[ωB97M-V//ωB97X-D3(BJ)] gaseous SnCl2(OSiH3), name: dichloro(siloxo)tin (remark: not checked against measurements): first adiabatic ionization energy = 8.43 eV
[CCSD(T)//ωB97X-D3(BJ)] reaction WFCl(g) + e⁻ → WCl⁺(g) + F⁻(g) + e⁻ (remark: not checked against measurements; a ground state's spin is unsure): reaction threshold energy from thermochemistry at 0 K = 10.59 eV
[r2SCAN meta-GGA] Ge dangling bond backed by two Si and one Ge near the interface of SiO₂ on relaxed Si₀.₂₅Ge₀.₇₅(001), 0.9 Å into the Si0.25Ge0.75 from interface 1, total charge +1, reaction: Ge-H + H in a bond of the channel → bare Ge + H2 (remark: one path at one site in one model; the same calculation in HSE06 missed its lab check): barrier for the forward reaction = 0.94 eV, reverse barrier = 0.25 eV, energy of the final state relative to the initial state = 0.69 eV
[RPBE] Σ3 (110) twist grain boundary in fcc Ag (remark: the same calculation in r2SCAN missed its lab check; a lower structure may exist): grain boundary energy = 0.352 J/m^2
[r2SCAN meta-GGA] N on O's site in amorphous In-Ga-Zn oxide (In:Ga:Zn = 5:1:3), at an O site originally bonded to Zn at 1.91 Å, Zn at 1.98 Å, In at 2.16 Å, In at 2.23 Å (remark: a learned potential made the glass; not checked against measurements, and a related check on crystals missed; a single hole may be bound too weakly; one site in one model): donor ionization energy (+/0) = 0.59 eV, (0/−) level's depth below the conduction band minimum = 0.71 eV, (+/0) level relative to the valence band maximum = 0.40 eV, acceptor ionization energy (0/−) = 0.28 eV
[harmonic transition-state theory on RPBE//rev-vdW-DF2] dissociation of adsorbed MoO(NH₃)Cl₃ into adsorbed MoO(NH₃)Cl₂ and Cl on Mo/N-terminated β-Mo₂N(001): base-10 logarithm of the forward reaction rate constant in s⁻¹ at 200 °C = 7.1, base-10 logarithm of the forward reaction rate constant in s⁻¹ at 300 °C = 8.2, base-10 logarithm of the forward reaction rate constant in s⁻¹ at 400 °C = 8.9, log10 of the backward rate constant in site⁻¹ s⁻¹ at 300 °C and unit coverages = 7.7
[r2SCAN meta-GGA] amorphous In-Ga-Zn-O (In:Ga:Zn = 3:1:2), O atom (bonded to 4 In; 2.96 Å from the defect) at an O vacancy holding one H (charge -1; as H on metal; the missing O was bonded to 3 In and 1 Zn; nearest metals In at 1.7 Å, In at 2.1 Å, In at 2.5 Å, In at 2.7 Å and Zn at 3.7 Å) (remark: such values missed their lab check; a learned potential made the glass; it may ionize in a larger cell; metals trap two of the electrons, and in HSE06 such forms are almost never as stable as charge +1): C_Q(¹⁷O) = 2.66 MHz, electric-field-gradient (EFG) asymmetry η = 0.49
[r²SCAN+rVV10//rev-vdW-DF2] surface reaction COOH(a) → CO(a) + OH(a) on Si-terminated MnP-structured RhSi(011) (axes b < a < c) (remark: the same calculation in rev-vdW-DF2 missed its lab check; the saddle is mainly another motion than the bond's breaking): intrinsic activation energy of the surface step, from the adsorbed reactant = 0.97 eV